Relaxed structures from a DFT study of the gas-phase oxidative addition Rh(C2H4)2(acac) + CH3CH2I → Rh(C2H4)2(C2H5)(acac)I; acac: acetylacetonate

They can include metastable forms and fragments. Learned potentials proposed many of the starting structures.

A free molecule (11 C, 20 H, 1 I, 2 O and 1 Rh atoms, singlet), relaxed in ωB97X-D3(BJ):
35
pbc="F F F"
Rh 0.917 -0.597 0.481
C 1.057 -2.766 0.296
H 1.508 -3.125 1.225
H 0.041 -3.096 0.065
C 1.842 -2.209 -0.686
H 1.457 -2.095 -1.702
H 2.922 -2.134 -0.546
C -1.145 -1.304 2.031
H -1.456 -2.26 1.603
H -1.757 -0.433 1.783
C -0.108 -1.213 2.881
H 0.173 -0.264 3.343
H 0.473 -2.089 3.181
C 2.057 0.451 -0.888
H 3.027 -0.04 -1.028
H 2.242 1.386 -0.342
C 1.379 0.727 -2.219
H 2.074 1.296 -2.861
H 1.107 -0.191 -2.762
H 0.471 1.336 -2.104
C -2.62 -0.138 -1.973
H -3.442 0.589 -1.958
H -2.149 -0.128 -2.969
H -3.015 -1.151 -1.806
C -1.56 0.165 -0.941
O -0.684 -0.741 -0.801
C -1.605 1.393 -0.254
H -2.431 2.061 -0.497
C -0.667 1.864 0.687
C -0.859 3.236 1.288
H -0.876 3.148 2.385
H -1.778 3.725 0.941
H 0.01 3.86 1.027
O 0.361 1.251 1.112
I 3.035 -0.515 2.005
